First-principles data

formula & space group & method & mass per unit volume [g/cm^3] & E$_{hull}$ (compound itself excluded from the hull) [meV per atom] & crystal binding energy relative to isolated atoms [eV per atom] & density of states at the Fermi level [per eV per atom] \\
\hline
Hg$_{10}$GeTcSe$_{4}$S$_{8}$ & P1 & r2SCAN+rVV10 & 7.29 & 190 & 2.35 & 0.14 \\